DFT results

crystal & symmetry & functional & result \\
\hline
tetragonal Ba$_2$In$_5$Ge$_3$ & P$\bar{4}$m2 & r²SCAN & Drude plasma frequency 4.10 eV; rms Fermi velocity ⟨v_F²⟩^(1/2) 7.52 ×10⁵ m/s; ρ$_{0λ}$ product 23.9 ×10⁻¹⁶ Ω m²; lowest plasma frequency ω$_p$ 0.99 eV; highest plasma frequency ω$_p$ in any direction 4.97 eV; resistivity × MFP along the best axis 16.4 ×10⁻¹⁶ Ω m² \\
orthorhombic Ce$_3$Ir$_2$Cu$_2$Si$_4$ & Immm & r²SCAN & Drude plasma frequency 1.37 eV; rms Fermi velocity ⟨v_F²⟩^(1/2) 1.37 ×10⁵ m/s; ρ$_{0λ}$ product 40.7 ×10⁻¹⁶ Ω m²; lowest plasma frequency ω$_p$ 1.03 eV; highest plasma frequency ω$_p$ in any direction 1.54 eV; resistivity × MFP along the best axis 33.7 ×10⁻¹⁶ Ω m² \\
La2Y2Rh3 & I213 & r²SCAN & Drude plasma frequency 2.38 eV; rms Fermi velocity ⟨v_F²⟩^(1/2) 3.08 ×10⁵ m/s; ρ$_{0λ}$ product 28.0 ×10⁻¹⁶ Ω m² \\
Ca4AuAl & P21/m & r²SCAN & Drude plasma frequency 2.28 eV; rms Fermi velocity ⟨v_F²⟩^(1/2) 2.97 ×10⁵ m/s; ρ$_{0λ}$ product 30.9 ×10⁻¹⁶ Ω m²; lowest plasma frequency ω$_p$ 2.02 eV; highest plasma frequency ω$_p$ in any direction 2.56 eV; resistivity × MFP along the best axis 25.5 ×10⁻¹⁶ Ω m² \\
orthorhombic La$_4$NiAu$_3$ & Pmm2 & r²SCAN & Drude plasma frequency 3.85 eV; rms Fermi velocity ⟨v_F²⟩^(1/2) 4.25 ×10⁵ m/s; ρ$_{0λ}$ product 15.1 ×10⁻¹⁶ Ω m²; lowest plasma frequency ω$_p$ 3.46 eV; highest plasma frequency ω$_p$ in any direction 4.17 eV; resistivity × MFP along the best axis 13.8 ×10⁻¹⁶ Ω m² \\
Mn2AuN & P6_3/mmc, hexagonal & r²SCAN & Drude plasma frequency 3.81 eV; rms Fermi velocity ⟨v_F²⟩^(1/2) 4.41 ×10⁵ m/s; ρ$_{0λ}$ product 16.4 ×10⁻¹⁶ Ω m²; lowest plasma frequency ω$_p$ 2.53 eV; highest plasma frequency ω$_p$ in any direction 4.32 eV; resistivity × MFP along the best axis 12.9 ×10⁻¹⁶ Ω m² \\
Mg2Ni2Zn & Immm & r²SCAN & Drude plasma frequency 5.62 eV; rms Fermi velocity ⟨v_F²⟩^(1/2) 6.38 ×10⁵ m/s; ρ$_{0λ}$ product 10.7 ×10⁻¹⁶ Ω m²; lowest plasma frequency ω$_p$ 4.96 eV; highest plasma frequency ω$_p$ in any direction 6.26 eV; resistivity × MFP along the best axis 8.61 ×10⁻¹⁶ Ω m² \\
orthorhombic SrMg$_2$Pt & Cmcm & r²SCAN & Drude plasma frequency 4.20 eV; rms Fermi velocity ⟨v_F²⟩^(1/2) 5.41 ×10⁵ m/s; ρ$_{0λ}$ product 17.6 ×10⁻¹⁶ Ω m²; lowest plasma frequency ω$_p$ 3.32 eV; highest plasma frequency ω$_p$ in any direction 5.08 eV; resistivity × MFP along the best axis 13.2 ×10⁻¹⁶ Ω m² \\
CaLa4Y3S8 & R-3m & r²SCAN & Drude plasma frequency 4.42 eV; rms Fermi velocity ⟨v_F²⟩^(1/2) 5.99 ×10⁵ m/s; ρ$_{0λ}$ product 16.4 ×10⁻¹⁶ Ω m²; lowest plasma frequency ω$_p$ 4.39 eV; highest plasma frequency ω$_p$ in any direction 4.46 eV; resistivity × MFP along the best axis 16.1 ×10⁻¹⁶ Ω m² \\
Hf5S8 & R-3m & r²SCAN & Drude plasma frequency 4.03 eV; rms Fermi velocity ⟨v_F²⟩^(1/2) 6.83 ×10⁵ m/s; ρ$_{0λ}$ product 21.8 ×10⁻¹⁶ Ω m²; lowest plasma frequency ω$_p$ 3.79 eV; highest plasma frequency ω$_p$ in any direction 4.14 eV; resistivity × MFP along the best axis 20.7 ×10⁻¹⁶ Ω m² \\
Y2Sc & Cm & r²SCAN & Drude plasma frequency 2.56 eV; rms Fermi velocity ⟨v_F²⟩^(1/2) 3.01 ×10⁵ m/s; ρ$_{0λ}$ product 23.8 ×10⁻¹⁶ Ω m²; lowest plasma frequency ω$_p$ 2.26 eV; highest plasma frequency ω$_p$ in any direction 2.83 eV; resistivity × MFP along the best axis 20.5 ×10⁻¹⁶ Ω m² \\
hexagonal Zr$_6$AlP$_2$ & P$\bar{6}$2m & r²SCAN & Drude plasma frequency 2.31 eV; rms Fermi velocity ⟨v_F²⟩^(1/2) 3.93 ×10⁵ m/s; ρ$_{0λ}$ product 37.1 ×10⁻¹⁶ Ω m²; lowest plasma frequency ω$_p$ 1.74 eV; highest plasma frequency ω$_p$ in any direction 3.16 eV; resistivity × MFP along the best axis 20.2 ×10⁻¹⁶ Ω m² \\
YNiAl6 & P4/mmm & r²SCAN & Drude plasma frequency 4.39 eV; rms Fermi velocity ⟨v_F²⟩^(1/2) 8.75 ×10⁵ m/s; ρ$_{0λ}$ product 23.5 ×10⁻¹⁶ Ω m²; lowest plasma frequency ω$_p$ 4.39 eV; highest plasma frequency ω$_p$ in any direction 4.40 eV; resistivity × MFP along the best axis 21.4 ×10⁻¹⁶ Ω m² \\
tetragonal Pd$_{12}$Pt$_3$Ag & P4/mmm & r²SCAN & Drude plasma frequency 4.95 eV; rms Fermi velocity ⟨v_F²⟩^(1/2) 3.27 ×10⁵ m/s; ρ$_{0λ}$ product 8.75 ×10⁻¹⁶ Ω m²; lowest plasma frequency ω$_p$ 4.39 eV; highest plasma frequency ω$_p$ in any direction 5.21 eV; resistivity × MFP along the best axis 7.82 ×10⁻¹⁶ Ω m² \\
LiYb2Fe2N3 & C2/c & r²SCAN & Drude plasma frequency 0.61 eV; rms Fermi velocity ⟨v_F²⟩^(1/2) 1.16 ×10⁵ m/s; ρ$_{0λ}$ product 175 ×10⁻¹⁶ Ω m²; lowest plasma frequency ω$_p$ 0.41 eV; highest plasma frequency ω$_p$ in any direction 0.78 eV; resistivity × MFP along the best axis 138 ×10⁻¹⁶ Ω m² \\
monoclinic Ni$_5$Pt$_7$ & Pm & r²SCAN & Drude plasma frequency 4.85 eV; rms Fermi velocity ⟨v_F²⟩^(1/2) 3.99 ×10⁵ m/s; ρ$_{0λ}$ product 10.1 ×10⁻¹⁶ Ω m²; lowest plasma frequency ω$_p$ 3.91 eV; highest plasma frequency ω$_p$ in any direction 6.15 eV; resistivity × MFP along the best axis 6.52 ×10⁻¹⁶ Ω m² \\
orthorhombic SrCePd$_2$Sn$_4$ & Amm2 & r²SCAN & Drude plasma frequency 3.65 eV; rms Fermi velocity ⟨v_F²⟩^(1/2) 5.82 ×10⁵ m/s; ρ$_{0λ}$ product 22.7 ×10⁻¹⁶ Ω m²; lowest plasma frequency ω$_p$ 2.72 eV; highest plasma frequency ω$_p$ in any direction 4.09 eV; resistivity × MFP along the best axis 17.7 ×10⁻¹⁶ Ω m² \\
Ba2MgScSe5 & Cmc21 & r2SCAN+rVV10 & Drude plasma frequency 1.39 eV; rms Fermi velocity ⟨v_F²⟩^(1/2) 1.73 ×10⁵ m/s; ρ$_{0λ}$ product 47.0 ×10⁻¹⁶ Ω m²; lowest plasma frequency ω$_p$ 1.09 eV; highest plasma frequency ω$_p$ in any direction 1.67 eV; resistivity × MFP along the best axis 33.3 ×10⁻¹⁶ Ω m² \\
SrPd6As2 & P4/mmm & r²SCAN & Drude plasma frequency 4.10 eV; rms Fermi velocity ⟨v_F²⟩^(1/2) 4.42 ×10⁵ m/s; ρ$_{0λ}$ product 14.1 ×10⁻¹⁶ Ω m²; lowest plasma frequency ω$_p$ 4.03 eV; highest plasma frequency ω$_p$ in any direction 4.23 eV; resistivity × MFP along the best axis 13.8 ×10⁻¹⁶ Ω m² \\
hexagonal NbNi$_6$Ge & P$\bar{6}$m2 & r²SCAN & Drude plasma frequency 2.75 eV; rms Fermi velocity ⟨v_F²⟩^(1/2) 3.12 ×10⁵ m/s; ρ$_{0λ}$ product 20.9 ×10⁻¹⁶ Ω m²; lowest plasma frequency ω$_p$ 2.02 eV; highest plasma frequency ω$_p$ in any direction 3.82 eV; resistivity × MFP along the best axis 10.8 ×10⁻¹⁶ Ω m² \\
orthorhombic NiRu$_3$P$_2$ & Pmc2$_1$ & r²SCAN & Drude plasma frequency 2.47 eV; rms Fermi velocity ⟨v_F²⟩^(1/2) 1.95 ×10⁵ m/s; ρ$_{0λ}$ product 16.9 ×10⁻¹⁶ Ω m²; lowest plasma frequency ω$_p$ 2.15 eV; highest plasma frequency ω$_p$ in any direction 2.86 eV; resistivity × MFP along the best axis 13.0 ×10⁻¹⁶ Ω m² \\
tetragonal Ba$_3$Ir$_2$Zn$_7$ & I4/mmm & r²SCAN & Drude plasma frequency 2.01 eV; rms Fermi velocity ⟨v_F²⟩^(1/2) 3.51 ×10⁵ m/s; ρ$_{0λ}$ product 47.5 ×10⁻¹⁶ Ω m²; lowest plasma frequency ω$_p$ 1.74 eV; highest plasma frequency ω$_p$ in any direction 2.13 eV; resistivity × MFP along the best axis 42.6 ×10⁻¹⁶ Ω m² \\
tetragonal YRhPdGe$_2$ & P4/nmm & r²SCAN & Drude plasma frequency 4.52 eV; rms Fermi velocity ⟨v_F²⟩^(1/2) 6.20 ×10⁵ m/s; ρ$_{0λ}$ product 15.4 ×10⁻¹⁶ Ω m²; lowest plasma frequency ω$_p$ 3.49 eV; highest plasma frequency ω$_p$ in any direction 4.96 eV; resistivity × MFP along the best axis 12.7 ×10⁻¹⁶ Ω m² \\
monoclinic AuSbPo & C2/c & r2SCAN+rVV10 & Drude plasma frequency 0.66 eV; rms Fermi velocity ⟨v_F²⟩^(1/2) 3.48 ×10⁵ m/s; ρ$_{0λ}$ product 460 ×10⁻¹⁶ Ω m²; lowest plasma frequency ω$_p$ 0.52 eV; highest plasma frequency ω$_p$ in any direction 0.86 eV; resistivity × MFP along the best axis 260 ×10⁻¹⁶ Ω m² \\